{"compound": "Si(100)-(2×1), with one Cl on each dimer atom", "system": "reaction Ru(tmm)(CO)3 → Ru(tmm)(CO)2* + CO (Ru(tmm)(CO)3 = tricarbonyl(trimethylenemethane)ruthenium), 1.18 nm² cell", "method": "rev-vdW-DF2//r²SCAN+rVV10", "remark": "r2SCAN+rVV10 missed its lab check on barriers", "activation barrier (from the adsorbed state) [eV]": 1.85, "transition-state energy (relative to the separated reactants) [eV]": 1.53}
{"compound": "amorphous HfO2 with 6.7 OH/nm²", "system": "reaction C4H11O3Si* + H* → C4H10 + H2O3Si* at a full inhibitor layer of butyltrihydroxysilane (bound by Si(nBu)(OH)3 + OH* → SiC4H11O3* + H2O; 4.2 per nm²), 1.19 nm² cell", "method": "optB88-vdW//r²SCAN+rVV10", "remark": "r2SCAN+rVV10 missed its lab check on layers' densities and losses; a higher saddle may lie on the way; one patch of a glass that a learned potential made; other bonds change too", "activation barrier [eV]": 2.76}